Within scalar-relativistic LDA, an isolated pair of neutral Se and Ba atoms (lowest electronic state found, relative to the separate atoms) (remark: not checked against measurements) is found to have an interaction potential at an internuclear distance of 0.7 Å of 912.5 eV, an interaction potential at an internuclear distance of 0.8 Å of 550.8 eV, an interaction potential at an internuclear distance of 0.9 Å of 345.7 eV, an interaction potential at an internuclear distance of 1 Å of 226.7 eV, an interaction potential at an internuclear distance of 1.1 Å of 152.8 eV and an interaction potential at an internuclear distance of 1.2 Å of 104.2 eV.

Within r²SCAN-D4//ωB97X-D3(BJ), the gas-phase ion-pair formation e⁻ + GeH(OMe)3 → GeH(OMe)2⁻ + OCH3⁺ (rearranged) + e⁻ (remark: not checked against measurements) is found to have a reaction threshold energy from thermochemistry at 0 K of 9.01 eV.

the gas-phase reaction AlMe2Et → AlMeEt + Me was studied in a collision-limit estimate on PBE0-D3(BJ) (remark: not checked against measurements), where its maximum possible log10 k∞ at 200 °C, k∞ in s⁻¹ equals -19.2, its maximum possible log10 k∞ at 300 °C, k∞ in s⁻¹ equals -12.8 and its maximum possible log10 k∞ at 400 °C, k∞ in s⁻¹ equals -8.3.

The reaction O-[C3H9Si]* + AlMe3 → O-AlMe2* + [C3H9Si]Me (AlMe3 = trimethylaluminium) at a full inhibitor layer of (dimethylamino)trimethylsilane (bound by SiMe3(NMe2) + H* → SiC3H9* + C2H7N; 2.8 per nm²), less one molecule per cell, on amorphous SiO<sub>2</sub> with 4.1×10¹⁴ OH/cm² (supercell area of 1.45 nm²) was studied in r²SCAN+rVV10 (remark: one patch of a glass that a learned potential made; the slab has a lower form), where its Si–C distance of the forming or breaking bond in the activated complex equals 2.42 angstrom, its Al–O distance of the forming or breaking bond in the activated complex equals 1.87 angstrom, its Si–O distance of the forming or breaking bond in the activated complex equals 2.03 angstrom and its Al–C distance of the forming or breaking bond in the activated complex equals 2.09 angstrom.